Calculations on the W<sub>Hf</sub>-Sr<sub>Hf</sub> associate in baddeleyite-type HfO<sub>2</sub> (charge -2, spin 1, about C1 symmetry, nucleus: W with 7 O at 1.95 to 2.24 Å, part of the defect and with the most spin) with HSE (remark: transition-metal guests' couplings missed their lab check; much of the isotropic part may be the PAW potential's error; the PAW potential made test molecules' isotropic parts too large; the orbital term is left out, and may be large; the isotropic part lacks core polarization; in a test radical the isotropic part was over 25% off the all-electron value) yield a ¹⁸³W hyperfine tensor principal value of smallest magnitude of -158 MHz, a ¹⁸³W hyperfine tensor principal value of intermediate magnitude of -179 MHz and a largest-magnitude principal value of the ¹⁸³W hyperfine tensor of -198 MHz. With HSE, we obtain for the V<sub>O</sub>-W<sub>Hf</sub> associate in ordered Hf<sub>0.5</sub>Zr<sub>0.5</sub>O<sub>2</sub> (#7) (polar orthorhombic phase, Hf and Zr in alternate (001) planes, charge +3, spin 1/2, on the O site with 2 Hf and 2 Zr at a mean 2.19 Å, about C1 symmetry, nucleus: W with 6 O at 1.81 to 2.13 Å, part of the defect and with the most spin) (remark: transition-metal guests' couplings missed their lab check; much of the isotropic part may be the PAW potential's error; the PAW potential made test molecules' isotropic parts too large; the orbital term is left out, and may be large; the isotropic part lacks core polarization; in a test radical the isotropic part was over 25% off the all-electron value) a ¹⁸³W hyperfine tensor principal value of smallest magnitude of -116 MHz, a ¹⁸³W hyperfine tensor principal value of intermediate magnitude of -121 MHz and a largest-magnitude principal value of the ¹⁸³W hyperfine tensor of -224 MHz.